HSE06 ΔSCF on r²SCAN+rVV10 geometries predicts that a Cl atom (bonded to Hf, and to Al of the surface) of intact adsorbed HfCl4 on amorphous Al2O3 with 7.2 OH groups/nm² (0.90 nm⁻² coverage) (remark: its lab check passed, but had no case like this; one small patch, and a learned potential made the glass; the surface is metastable, as it has a lower form; a bond of the surface opens) has an EB(Cl 2p3/2) (adsorbate-free surface E_vac = 0, calibrated to one experimental line) of 203.76 eV.

scalar-relativistic MP2 predicts that an isolated system of one neutral fluorine atom and one neutral mercury atom (lowest electronic state found, classical scattering, repulsive part of the potential, vs. center-of-mass energy) (remark: not checked against measurements) has a cross section for momentum transfer at an energy of 100 eV of 3.37 Å², a cross section for momentum transfer at an energy of 300 eV of 2.05 Å², a cross section for momentum transfer at an energy of 1000 eV of 1.06 Å² and a cross section for momentum transfer at an energy of 3000 eV of 0.520 Å².

ωB97M-V//PBE0-D3(BJ) predicts that the gas-phase reaction RuHBr2 → RuBr + HBr (remark: not checked against measurements; the saddle lies below the separated products) has a single-step barrier height in enthalpy at 298 K of 115.0 kJ/mol, a ΔG^‡ for one step at 298 K, 1 bar of 112 kJ/mol, a ΔG^‡ for one step at 500 K, 1 bar of 111 kJ/mol and a ΔG^‡ for one step at 700 K, 1 bar of 111 kJ/mol.

CCSD(T)//ωB97X-D3(BJ) gives the ionizing collision of an electron with a free TaF3Cl2 molecule producing TaF3Cl + Cl⁺ + 2e (remark: not checked against measurements) a thermochemical reaction threshold ΔE(0 K) of 17.05 eV.

scalar-relativistic r²SCAN predicts that an isolated system of one neutral scandium atom and one neutral silver atom (lowest unrestricted SCF solution located) has a S² expectation value at an internuclear distance of 0.6 Å of 2.27, a S² expectation value at an internuclear distance of 0.7 Å of 2.02, a S² expectation value at an internuclear distance of 0.8 Å of 2.02, a S² expectation value at an internuclear distance of 0.9 Å of 2.03, a S² expectation value at an internuclear distance of 1 Å of 2.03 and a S² expectation value at an internuclear distance of 1.1 Å of 2.03.

r2SCAN predicts that a Zn atom (with a share of the trapped electrons; neighbours O at 1.95, 1.98 and 2.08 Å; nearest metal Ga at 2.40 Å; 4.55 Å from the defect) at interstitial H (charge -1; as a hydroxyl; nearest metals Zn at 2.2 Å, Ga at 2.3 Å, Zn at 2.5 Å, Zn at 2.6 Å and Zn at 2.7 Å) in amorphous Ga-Zn-O with Ga:Zn = 1:5 (remark: such values missed their lab check; a learned potential made the glass; metals trap two of the electrons, and in HSE06 such forms are almost never as stable as charge +1; includes a lasting rearrangement of the glass; the sign means little, as η is near 1) has a QCC C_Q for Zn-67 of 17.9 MHz and a η (EFG) of 0.91.

RPBE//rev-vdW-DF2 gives the reaction CH3C(O)CHCCH* → CH3CCHCCH* + O* on Mo(321) (remark: not checked against measurements) a ΔEr (each adsorbed species calculated separately) of -1.11 eV.

r2SCAN predicts that an O atom (bonded to 2 In, 1 Ga and 1 Zn; 3.19 Å from the defect) at an O vacancy (charge 0; the missing O was bonded to 2 In, 1 Ga and 1 Zn; nearest metals In at 1.7 Å, Zn at 1.9 Å, In at 2.5 Å, Ga at 2.6 Å and Zn at 3.5 Å) in amorphous mixed oxide of indium, gallium and zinc in the atomic proportions 4:2:3 (remark: not checked against measurements; a learned potential made the glass; it may ionize in a larger cell; with the core hole its sign may differ) has an O 1s binding energy shift without final-state effects, relative to the O average in the defect-free film of 0.34 eV and an O 1s BE shift (initial state only, same atom, defective minus pristine) of 0.09 eV.

r²SCAN+rVV10 predicts that the Ruddlesden-Popper phase Ca3Zr2O7 (stress-free, space group Cmc21) (remark: not checked against measurements) has an effective coordination number of Zr of 6, a largest Zr displacement magnitude u_max from ideal positions of 0.13 Å and a largest O displacement magnitude u_max from ideal positions of 0.71 Å.

scalar-relativistic MP2 gives an isolated system of one neutral phosphorus atom and one neutral indium atom (lowest state found, head-on (180° c.m. scattering), c.m. energies) (remark: not checked against measurements) a turning-point distance for a collision energy of 1000 eV of 0.556 Å and a turning-point distance for a collision energy of 3000 eV of 0.3772 Å.

HSE06+D3(BJ)//r²SCAN+rVV10 gives Al_6 cluster on the clean m-HfO2(-111) surface (lowest-energy structure found, unreacted with the surface) (remark: the same calculation in r2SCAN+rVV10 missed its lab check; rests on an intact structure that is metastable against reacting with the surface) an energy gain per atom on clustering of isolated adatoms (positive if clustering is favorable) of 0.66 eV.

transition-state theory on optB88-vdW//r²SCAN+rVV10 (no better than guessing on published processes) gives the initial uptake of tetrakis(dimethylamido)hafnium after the inhibitor 1,3-diisopropylimidazol-2-ylidene (100 Pa; a layer with a one-molecule gap in each cell wherever it stays) on bare W(110) versus amorphous Si3N4 with 4.3 NH2 and 4.3 NH per nm² (precursor at 10 Pa) (remark: r2SCAN+rVV10 missed its lab check on sticking probabilities; first steps on ideal surfaces, not a film's selectivity; one patch of a glass that a learned potential made; the slab has a lower form; this approach missed its lab check on selectivity; uptake on W(110) may be too high) a base-10 logarithm of the uptake rate on W(110) relative to Si3N4 at 150 °C of 0.3, a base-10 logarithm of the uptake rate on W(110) relative to Si3N4 at 250 °C of 1.9 and a base-10 logarithm of the uptake rate on W(110) relative to Si3N4 at 350 °C of 3.3.

optB88-vdW//rev-vdW-DF2 gives bond cleavage in adsorbed C2H4 yielding CH2CH* + H* on the Mo/Si termination of tetragonal MoSi2(110) (remark: not checked against measurements) a ΔEr (each adsorbed species calculated separately) of 0.16 eV.

RPBE predicts that Al in Fm-3m (in compression along [111], other stresses relaxed) has a true compressive stress at 0.8% compression of 0.70 GPa, a true compressive stress at 2% compression of 1.80 GPa, a true compressive stress at 4% compression of 3.75 GPa, a true compressive stress at 6% compression of 5.90 GPa, a true compressive stress at 8% compression of 8.22 GPa and a true compressive stress at 10% compression of 10.3 GPa.

ωB97X-D3(BJ) gives gaseous CHFBr2⁺ (doublet, rearranged, cation of: dibromofluoromethane) a R_C–H of 1.088 Å, a R_C–F of 1.303 Å and a shortest carbon–bromine distance of 1.939 Å.

r²SCAN+rVV10 gives Au_4 cluster on 1L-WSe2 (unreacted adsorbed state) (remark: this method missed its lab check) an energy of the heaped or upright form less the flat-lying form of -0.88 eV.

r²SCAN+rVV10 gives polar orthorhombic HfO2 (space group Pca2_1) with 3.12% of the cations replaced by Al and 1.56% of the anions replaced by F (stress-free, one SQS (Hf31AlO63F), homogeneous switching, polar layers become spacers and spacers become polar) (remark: this method missed its lab check; real films switch at far lower fields) a forward intrinsic coercive field (maximum-slope estimate from the switching path) of 15.1 MV/cm and an intrinsic switching field from the maximum slope of the energy path, backward of 13.1 MV/cm.

ωB97M-V//ωB97X-D3(BJ) predicts that the gas-phase ion-pair formation e⁻ + AsH2(NEtMe) → AsH2⁻ + NEtMe⁺ (rearranged) + e⁻ (remark: not checked against measurements) has a thermochemical reaction threshold ΔE(0 K) of 6.21 eV.

r2SCAN predicts that crystalline germanium (Fd-3m) with 3.4×10²⁰ cm⁻³ of phosphorus impurities occupying 0.781% of the lattice sites (periodic neutral impurities, r2SCAN lattice of the undoped host, spin-orbit coupling neglected, conduction band minimum taken at the L point) (remark: not checked against measurements) has an electron–dopant scattering potential (rms matrix element × cell volume) for states 0.96 Å⁻¹ apart and 0.02 eV from the band edge of 150 eV Å³.

transition-state theory on r²SCAN+rVV10 gives bis(ethylcyclopentadienyl)ruthenium adsorbed on a full inhibitor layer of (dimethylamino)trimethylsilane (bound by SiMe3(NMe2) + H* → SiC3H9* + C2H7N; 3.4 per nm²) on amorphous TiO2 with 4.1 OH/nm² (A = 1.46 nm² per cell) (remark: not checked against measurements; one patch of a glass that a learned potential made; with estimated vibrations) an Arrhenius activation energy for molecular desorption (250 °C) of 0.63 eV, a log10 of the prefactor of molecular desorption in s⁻¹ at 250 °C of 18.2, a 150 °C rate constant for desorption as the intact molecule, as log10(k/s⁻¹) of 10.7 and a 250 °C rate constant for desorption as the intact molecule, as log10(k/s⁻¹) of 12.2.

rev-vdW-DF2 gives SiH3(NMe2) adsorbed on bare W(110) (coverage 0.88 per nm², intact) (remark: the same calculation in r2SCAN+rVV10 missed its lab check) an E_ads (negative for stable adsorption) of -3.28 eV.

r2SCAN gives an In atom (bonded to 6 O; 2.71 Å from the defect) at interstitial H (charge +1; as a hydroxyl; nearest metals In at 2.6 Å, In at 2.7 Å, In at 2.8 Å, Ga at 2.8 Å and In at 3.0 Å) in amorphous mixed oxide of indium, gallium and zinc in the atomic proportions 3:1:1 (remark: such values missed their lab check, which had only other elements; a learned potential made the glass) a C_Q(¹¹⁵In) of -84 MHz and a η (EFG) of 0.62.

r2SCAN gives V_O with added H near the a-HfO2/a-In3GaZn2O8 interface (0.8 Å into the a-HfO2 from interface 1) (remark: one site in one model; the defect moves or rebonds away from this site; a lower structure may be missing; the passivant doesn't stay bonded at the defect; not checked against measurements) a defect passivation energy, H2 molecule reference, mid-gap Fermi level of amorphous In3GaZn2O8 (negative = energy released) of -0.69 eV.

RPBE//rev-vdW-DF2 gives atomic Pt adsorbed on Pt(111) (remark: the same calculation in rev-vdW-DF2 missed its lab check) a formation energy referenced to solid Pt of 1.03 eV.

r²SCAN+rVV10 gives an O atom (in Cl2HMoO2; bonded to Mo) of the adsorbed product of the step O-MoOCl3* + H2O → O-MoOCl2(OH)* + HCl (earlier: MoOCl4 binds at O-H and loses Cl as HCl) on silanol-terminated SiO2 (α-cristobalite, (101) face) with 4.9 single ≡Si–OH sites per nm² (0.61 nm⁻² coverage) (remark: the product may have lower forms) an interatomic distance between bonded O and Mo atoms of 1.65 Å and a height h above the top non-H atom of the adsorbate-free slab of 2.8 Å.

r²SCAN+rVV10 predicts that Hf0.5Zr0.5O2:Mn (Pca2₁, 6.25% cation-site substitution, 3.12% of O sites vacant for charge balance) (unstressed, disorder represented by a single Hf15Zr15Mn2O62 quasirandom cell) has a density of 7.961 g/cm3 and an effective polar phonon frequency of 304 cm⁻¹.

LAK on r²SCAN geometries predicts that an O atom (bonded to 1 In, 1 Ga and 2 Zn; 2.72 Å from the defect) at an O vacancy (charge +2; the missing O was bonded to 1 Ga and 3 Zn; nearest metals Ga at 2.3 Å, Zn at 2.6 Å, Zn at 3.1 Å, Zn at 3.5 Å and Ga at 3.6 Å) in a-InGaZnO4 at a low density of 5.53 g/cm³ (remark: such values missed their lab check; a learned potential made the glass; the sign means little, as η is near 1) has a ¹⁷O NMR quadrupolar coupling parameter C_Q of -3.60 MHz.

r2SCAN gives an O atom (bonded to 2 Ga and 1 Zn; 2.40 Å from the defect) at interstitial H (charge -1; as H on metal; nearest metals Zn at 1.6 Å, Zn at 1.9 Å, Ga at 2.2 Å, Ga at 3.0 Å and Ga at 3.1 Å) in amorphous Ga-Zn oxide (Ga:Zn = 1:1) (remark: not checked against measurements; a learned potential made the glass; usually not the lowest form at this charge; without the cell's charged background, about 0.2 eV higher per unit of positive charge; with the core hole its sign may differ) an O 1s binding energy shift without final-state effects, relative to the O average in the defect-free film of 0.01 eV and an O 1s BE shift (initial state only, same atom, defective minus pristine) of -0.33 eV.

r²SCAN+rVV10 predicts that an inhibitor layer of trimethylamine (bound by NMe3 → C3H8N* + ½ H2) on bare Ru(0001) (1.57 nm² cell, 0.6 molecules per nm²) has an electron work function of 4.39 eV.

transition-state theory on rev-vdW-DF2//r²SCAN+rVV10 gives the reaction N-H* + MoCl5 → N-MoCl4* + HCl at a full inhibitor layer of benzotriazole (bound by benzotriazole + NH2* → C6H4N3* + NH3; 3.4 per nm²), less one molecule per cell, on amorphous Si3N4 surface with 4.3 NH2 nm⁻² and 4.3 NH nm⁻² (at a gas pressure of 10 Pa, in a 1.16 nm² simulation cell) (remark: not checked against measurements; from a constrained structure, not a true saddle; its edge-sharing tetrahedra may be unusually reactive; one patch of a glass that a learned potential made; the products lie above the transition state; the slab has a lower form; with estimated vibrations) a common logarithm of the net per-site reaction rate in s⁻¹ at 250 °C, competition from other reactions ignored of 2.6, a common logarithm of the net per-site reaction rate in s⁻¹ at 400 °C, competition from other reactions ignored of 1.9 and a common logarithm of the net per-site reaction rate in s⁻¹ at 550 °C, competition from other reactions ignored of 1.3.

harmonic transition-state theory on optB88-vdW//rev-vdW-DF2 predicts that NH2 dissociation to NH + H on Rh(111) with 7.9 preadsorbed NH per nm² (in-plane cell area 1.01 nm²) (remark: the same calculation in rev-vdW-DF2 missed its lab check on clean surfaces' barriers; the layer rearranges into a higher form than its reference, and a lower one may exist; the barrier may be too high, as the path starts above the reactants' lowest state) has a log10 of the forward rate constant in s⁻¹ at 200 °C of -1.6, a log10 of the forward rate constant in s⁻¹ at 300 °C of 0.9 and a log10 of the forward rate constant in s⁻¹ at 400 °C of 2.8.

LAK on r²SCAN geometries gives an H atom (neighbours In at 1.77 Å (which has 4 O), In at 2.08 Å (5 O); nearest O at 2.47 and 2.48 Å; H at 2.09 Å) at an O vacancy holding two H (charge 0; as two H on metals; the missing O was bonded to 3 In and 1 Zn; nearest metals In at 2.1 Å, Zn at 2.1 Å, In at 2.2 Å, In at 2.6 Å and Zn at 2.9 Å) in amorphous In-Zn-O with In:Zn = 1:3 (remark: such values missed their lab check, which had only other elements; a learned potential made the glass) an electric quadrupole coupling constant C_Q of the ²H nucleus of 0.053 MHz and a η (EFG) of 0.68.